According to r²SCAN+rVV10, NiSn3 (P63/m) has an elastic shear modulus of 37 GPa and a tensile modulus of 95 GPa.
According to DFT-r2SCAN, Zr₁₅NiSi₁₆ (Cm, monoclinic) has an elastic shear modulus of 82 GPa and a tensile modulus of 207 GPa.
According to r²SCAN+rVV10, NiIr3B3 (R-3) has an elastic shear modulus of 80 GPa and a tensile modulus of 217 GPa.
At the DFT-r2SCAN level, MgCd₃(CO₃)₄ (R-3, rhombohedral) shows an elastic shear modulus of 43 GPa and a tensile modulus of 114 GPa.